Computed values

Task: estimate the transition-state theory on rev-vdW-DF2//r²SCAN+rVV10 result for the reaction Si2H5* → SiH* + SiH4(g) (elimination from an adsorbed fragment; the group's SiH3 leaves with one of its own H atoms) at the two atoms of one dimer (Ge-Si2H5 and Ge-H) on hydrogen-passivated (2×1) reconstruction of the silicon (001) surface, outside the reaction site (lateral cell area of 2.36 nm²) (remark: not checked against measurements; the products lie above the transition state).
Answer: log10 k (s⁻¹) for barrier crossing from the initial state of the path, 400 °C 1.2, log10 k (s⁻¹) for barrier crossing from the initial state of the path, 600 °C 4.1, log10 k (s⁻¹) for barrier crossing from the initial state of the path, 800 °C 5.9 and log10 k (s⁻¹) for barrier crossing from the initial state of the path, 1000 °C 7.1

Task: estimate the transition-state theory on r²SCAN+rVV10 result for the reaction O-AlMe(OiPr)* → O-AlMe(OH)* + MeCH=CH2 (alkene elimination; following O-H* + AlMe2(OiPr) → O-AlMe(OiPr)* + CH4; the grafted Al is bonded to one O and one OH of the surface) on hydroxylated (101) surface of α-cristobalite SiO2, 4.9 OH nm⁻², all single silanols (lateral cell area of 1.63 nm²) (remark: not checked against measurements).
Answer: base-10 logarithm of the barrier-crossing rate constant in s⁻¹ at 100 °C -12.0, base-10 logarithm of the barrier-crossing rate constant in s⁻¹ at 200 °C -6.7, base-10 logarithm of the barrier-crossing rate constant in s⁻¹ at 300 °C -3.2 and base-10 logarithm of the barrier-crossing rate constant in s⁻¹ at 400 °C -0.8

Task: estimate the transition-state theory on RPBE//r²SCAN+rVV10 result for the reaction SnH3* → SnH* + H2(g) (elimination from an adsorbed fragment; the group's H leaves with one of its own H atoms) at two bonded surface atoms (Si-SnH3 and Si-H) on otherwise H-passivated Si(110) surface (lateral cell area of 1.25 nm²) (remark: not checked against measurements; a higher saddle may lie on the way; the surface rearranged as it relaxed).
Answer: base-10 logarithm of the barrier-crossing rate constant in s⁻¹ at 400 °C 4.7, base-10 logarithm of the barrier-crossing rate constant in s⁻¹ at 600 °C 6.7, base-10 logarithm of the barrier-crossing rate constant in s⁻¹ at 800 °C 7.9 and base-10 logarithm of the barrier-crossing rate constant in s⁻¹ at 1000 °C 8.8

Q: What does transition-state theory on r²SCAN+rVV10 give for the reaction HfCp(NMe2)3 → Hf(C5H5)(NMe2)2* + NMe2* (dissociative adsorption) on bare TiN(100) (1.16 nm² cell) (remark: this method missed its lab check on barriers; crowded by its periodic images; its electronic state is in doubt)?
A: The log₁₀ of the first-order rate constant for reaction from the adsorbed state, in s⁻¹, at 100 °C is 1.8, the log₁₀ of the first-order rate constant for reaction from the adsorbed state, in s⁻¹, at 200 °C is 4.2, the log₁₀ of the first-order rate constant for reaction from the adsorbed state, in s⁻¹, at 300 °C is 5.8 and the log₁₀ of the first-order rate constant for reaction from the adsorbed state, in s⁻¹, at 400 °C is 6.9.

Task: estimate the transition-state theory on ωB97M-V//r²SCAN+rVV10 result for the reaction N-H* + Zr(NMe2)4 → N-Zr(NMe2)3* + HNMe2 (first ligand exchange) on β-Si3N4(0001) with mixed NH2 (6.0 per nm²) and NH (6.0 per nm²) termination (lateral cell area of 1.50 nm²) (remark: r2SCAN+rVV10 missed its lab check on barriers).
Answer: log₁₀ of the first-order rate constant for reaction from the adsorbed state, in s⁻¹, at 100 °C 3.1, log₁₀ of the first-order rate constant for reaction from the adsorbed state, in s⁻¹, at 200 °C 5.1, log₁₀ of the first-order rate constant for reaction from the adsorbed state, in s⁻¹, at 300 °C 6.4 and log₁₀ of the first-order rate constant for reaction from the adsorbed state, in s⁻¹, at 400 °C 7.4

Task: estimate the transition-state theory on ωB97M-V//r²SCAN+rVV10 result for the reaction H* + H* → H2(g) (recombinative desorption) at two bonded surface atoms (Ga-H and As-H) on otherwise clean Al0.5Ga0.5As(110) surface (lateral cell area of 1.36 nm²) (remark: r2SCAN+rVV10 missed its lab check on barriers; a higher saddle may lie on the way; one random arrangement of the alloy).
Answer: base-10 logarithm of the barrier-crossing rate constant in s⁻¹ at 400 °C 1.4, base-10 logarithm of the barrier-crossing rate constant in s⁻¹ at 550 °C 3.5 and base-10 logarithm of the barrier-crossing rate constant in s⁻¹ at 700 °C 5.0

Task: estimate the transition-state theory on r²SCAN+rVV10 result for the etch step *Mo + *I → MoI(g) (the Mo is an adatom, and takes I from the terrace) on Mo(110) with 0.9 I/nm² on the terrace (A = 1.12 nm² per surface cell) (remark: not checked against measurements; the products lie above the transition state).
Answer: log10 of the first-order rate constant k (s⁻¹) for crossing the barrier at 25 °C 7.5, log10 of the first-order rate constant k (s⁻¹) for crossing the barrier at 250 °C 9.6 and log10 of the first-order rate constant k (s⁻¹) for crossing the barrier at 600 °C 10.8

Task: estimate the transition-state theory on ωB97M-V//r²SCAN+rVV10 result for the reaction O-H* + Hf(NEtMe)4 → O-Hf(NEtMe)3* + HNEtMe (first ligand exchange) on hydroxylated ZrO2 (monoclinic) (-111), 4.5 bridging OH/nm^2 (lateral cell area of 1.33 nm²) (remark: r2SCAN+rVV10 missed its lab check on barriers; crowded by its periodic images).
Answer: log₁₀ of the first-order rate constant for reaction from the adsorbed state, in s⁻¹, at 100 °C 9.3, log₁₀ of the first-order rate constant for reaction from the adsorbed state, in s⁻¹, at 200 °C 10.0, log₁₀ of the first-order rate constant for reaction from the adsorbed state, in s⁻¹, at 300 °C 10.5 and log₁₀ of the first-order rate constant for reaction from the adsorbed state, in s⁻¹, at 400 °C 10.9

Task: estimate the transition-state theory on rev-vdW-DF2//r²SCAN+rVV10 result for the etch step *TiCl2 + *Cl → TiCl3(g) (the Ti is an adatom, and takes Cl from the terrace) on Ti(0001) with 5.1 Cl/nm² on the terrace (A = 1.19 nm² per surface cell) (remark: not checked against measurements; a higher saddle may lie on the way; its electronic state is in doubt; r2SCAN+rVV10's magnetism here may be an artefact; the products lie above the transition state).
Answer: log10 of the first-order rate constant k (s⁻¹) for crossing the barrier at 25 °C 8.1, log10 of the first-order rate constant k (s⁻¹) for crossing the barrier at 250 °C 10.1 and log10 of the first-order rate constant k (s⁻¹) for crossing the barrier at 600 °C 11.1

Q: What does transition-state theory on ωB97M-V//r²SCAN+rVV10 give for the reaction BH2* → BH* + H* (decomposition of an adsorbed fragment; the group's H moves to a surface Si atom that is two bonds from its site) at two neighbouring top atoms (Si-BH2 and bare Si) on otherwise H-covered (0001) surface of 4H-SiC (lateral cell area of 0.98 nm²) (remark: r2SCAN+rVV10 missed its lab check on barriers)?
A: The base-10 logarithm of the barrier-crossing rate constant in s⁻¹ at 1100 °C is 10.2, the base-10 logarithm of the barrier-crossing rate constant in s⁻¹ at 1350 °C is 10.5 and the base-10 logarithm of the barrier-crossing rate constant in s⁻¹ at 1600 °C is 10.8.

Q: What does transition-state theory on HSE06-D3(BJ)//r²SCAN+rVV10 give for the etch step (*Ge)3Ge(OH) + HF(g) → (*Ge)2GeF(OH) + *GeH (HF breaking the Ge-Ge back bond) on Ge(111), with one H on each top Ge atom (1.25 nm² cell) (remark: r2SCAN+rVV10 missed its lab check on barriers)?
A: The base-10 logarithm of the first-order rate constant in s⁻¹ for reaction of the adsorbed reactant at 25 °C is -24.5, the base-10 logarithm of the first-order rate constant in s⁻¹ for reaction of the adsorbed reactant at 250 °C is -8.6 and the base-10 logarithm of the first-order rate constant in s⁻¹ for reaction of the adsorbed reactant at 600 °C is 0.0.